Simulation summary

Crystal  Symmetry  System  Theory  Remark  Result
orthorhombic Co2Mo  Immm  +1% (001) biaxial strain  PET-OMat-S (machine-learned potential)  without LO-TO splitting  highest optical phonon frequency at Γ 218 cm-1
tetragonal CaMgTe2  P4/mmm  -  BLYP  -  mean atomic volume 32 Å^3/atom
Ta2Cu3IrAl2  P4mm  -  BEEF-vdW  -  electronic density of states near the Fermi level (within about 0.2 eV) 0.469 states/eV per atom
tetragonal AlFeGe  P4/nmm  [110]–[001] shear strain: +6.75%  DFT (r2SCAN)  -  electronic density of states near the Fermi level (within about 0.2 eV) 0.508 states/eV per atom; ΔE vs. the undeformed cell 14.57 meV per atom; shear stress 4.916 GPa
rhombohedral Cd5Mg2STe6  R3m  +1.2% (0001) biaxial strain  B3LYP+SOC  -  calculated min. direct gap 1.123 eV; ΔE vs. the undeformed cell 2.138 meV per atom; ⟨σ_∥⟩ (tension positive) 0.806 GPa
trigonal BeMgAsH  P3m1  keeping the MgBePH lattice  DFT-LDA  -  calculated energy gap 0.0 eV
Nb2TiSiC4  P3m1  +2.4% uniaxial strain along [11-20]  SevenNet-l3i5 (machine-learned potential)  -  mean atomic volume 13 Å^3/atom
monoclinic Cu2MgSiS3Se  Cm  -  HISS+SOC  -  calculated min. direct gap 3.317 eV; hole conductivity effective mass (directional harmonic mean) 0.661 m0; Voigt–Reuss–Hill shear modulus 31.16 GPa; modulus of elasticity (Hill average) 82.00 GPa; ν_VRH 0.316; v_L (polycrystal) 5.539 km s⁻¹
hexagonal GaNb3C2  P6_3/mmc  -  DFT (r2SCAN)  doubtful: two programs disagree under PBEsol  formation energy per atom -0.7 eV/atom
BeHg3Se2Te2  Cmm2  -  GAM  without LO-TO splitting  highest optical phonon frequency at Γ 416 cm-1
tetragonal BaK2S2  I4/mmm  -  hybrid DFT (HSE06)  -  formation energy per atom -1.3 eV/atom
rhombohedral NbScC2  R-3m  -  DFT-LDA  -  mean atomic volume 11 Å^3/atom
tetragonal Sn8AuAgIr2  I4/mmm  [001]–[100] shear strain: +2.25%  DFT (PBEsol)  -  lowest zone-centre optic mode frequency (negative when imaginary) 57.14 cm-1
trigonal Zn2MgSe3  P-3m1  -  DFT (PBEsol)  -  Voigt–Reuss–Hill shear modulus 40.49 GPa; modulus of elasticity (Hill average) 103.1 GPa; elastic modulus C11 129.5 GPa; elastic modulus C12 50.75 GPa; elastic modulus C13 47.26 GPa; elastic modulus C33 132.1 GPa
tetragonal B2AsN  P-4m2  +1% (001) biaxial strain  DFT (r2SCAN)  -  ΔE vs. the undeformed cell 2.630 meV per atom; ⟨σ_∥⟩ (tension positive) 4.347 GPa
TlScCdF6  P312  -  PET-MAD-S 1.6 (machine-learned potential)  -  bulk elastic modulus 32 GPa
Na3RbAg2Bi2  Pm  -  DFT (r2SCAN)  without LO-TO splitting  highest optical phonon frequency at Γ 174 cm-1
orthorhombic SnGe4  Imma  (100) biaxial strain, ε_∥ = +2.4%, ε_⊥ = 0  SOGGA  -  electronic density of states near the Fermi level (within about 0.2 eV) 0.089 states/eV per atom
cubic RuLuNaH6  F-43m  -  PBEsol+SOC  -  electron effective mass m* 0.63 m0
tetragonal AlAg5  P4/mmm  +0.75% axial strain in the [100] direction  DFT-LDA  -  mean atomic volume 16 Å^3/atom
cubic InHf3  Pm-3n  at a pressure of 6 GPa  HSEsol+SOC  -  calculated energy gap 0.0 eV
Hf2RuRh  Fm-3m  -  SevenNet-l3i5 (machine-learned potential)  -  lowest zone-centre optic mode frequency (negative when imaginary) 62.36 cm-1
W2B  I4/mcm  -  WC  -  electronic density of states near the Fermi level (within about 0.2 eV) 0.579 states/eV per atom
tetragonal GaCuBe2S4  I-42m  -  r2SCAN+D4  -  static dielectric constant κ 8